| Compound | Case | Functional | Remark | Result |
|---|---|---|---|---|
| substitutional indium (In_Si) near the interface in an amorphous SiO₂-on-InGaZnO₄ stack, both layers amorphous | 0.2 Å from interface 1 in a-SiO₂, coordinated by 4 O | DFT-HSE06 | one site in one model | total spin magnetization in charge state 0 1 μ_B; minimum bond length at the In atom (In–O bond), charge state 0 1.953 Å; IAO charge on the indium atom (q = 0) 1.25 e; maximum Hirshfeld spin moment on a single atom (O), charge state 0 0.62 μ_B |
| interstitial carbon near the 4H-SiC(112̄0)/SiO₂ interface | 0.7 Å into the amorphous SiO2 from interface 2, bonded to 1 C + 1 O at charge +2, bonded to 1 C + 1 O + 1 Si at charge -2 | DFT-HSE06 | one site in one model | total spin magnetization in charge state -1 1 μ_B; minimum bond length at the C atom (C–O bond), charge state -1 1.339 Å; IAO charge on the carbon atom (q = -1) -0.14 e; maximum Hirshfeld spin moment on a single atom (C), charge state -1 0.47 μ_B |
| gallium vacancy near the interface of an Al₂O₃ layer on the Ga-terminated GaAs(001) surface | 9.0 Å into the GaAs from interface 2, the lower cation-terminated (001) face of GaAs against Al2O3, at a site bonded to 4 As | DFT-HSE06 | one site in one model | total spin magnetization in charge state -2 1 μ_B; shortest As-As distance across the vacancy in charge state -2 3.49 Å; maximum Hirshfeld spin moment on a single atom (As), charge state -2 0.44 μ_B |
| silicon vacancy near the interface of HfO₂/SiO₂ on the (110) surface of Si | 2.7 Å into the Si from interface 4, the lower (110) face of Si against SiO2, at a site bonded to 4 Si | DFT-HSE06 | one site in one model | total spin magnetization in charge state +2 0.00 μ_B; shortest Si-Si distance across the vacancy in charge state +2 2.76 Å |
| an O vacancy near the interface of GeO2 on Ge(110) | 3.3 Å into the amorphous GeO2 from interface 1, at a site bonded to 2 Ge | DFT-HSE06 | one site in one model | total spin magnetization in charge state 0 0.00 μ_B; shortest Ge-Ge distance across the vacancy in charge state 0 2.39 Å |
| near-interface O interstitial in the o-Hf₀.₅Zr₀.₅O₂(100)/a-SiO₂ stack | in a-SiO₂, 0.5 Å from interface 2, nearest neighbours 1 O + 1 Zr (q = 0) and 1 Hf + 1 Si + 1 Zr (q = -2) | DFT-HSE06 | one site in one model | total spin magnetization in charge state -2 0.00 μ_B; minimum bond length at the O atom (O–Si bond), charge state -2 1.706 Å; IAO charge on the oxygen atom (q = -2) -0.84 e |
| N vacancy plus F close to the interface between Si₃N₄ and a polar face of Al₀.₂₅Ga₀.₇₅N | 3.9 Å deep in Al₀.₂₅Ga₀.₇₅N, measured from interface 1, its cation face (0001) adjoining Si₃N₄ | DFT-HSE06 | one site in one model | total spin magnetization in charge state +2 0.00 μ_B; minimum bond length at the F atom (F–Ga bond), charge state +2 2.156 Å; IAO charge on the fluorine atom (q = +2) -0.44 e |
| interstitial H near the interface of amorphous HfO2 on amorphous SiO2 | 4.0 Å into the amorphous HfO2 from interface 1, bonded to 1 O at charge +2, bonded to 3 Hf at charge -1 | DFT-HSE06 | one site in one model | total spin magnetization in charge state +2 1 μ_B; minimum bond length at the H atom (H–O bond), charge state +2 0.976 Å; IAO charge on the hydrogen atom (q = +2) 0.37 e; maximum Hirshfeld spin moment on a single atom (O), charge state +2 0.65 μ_B |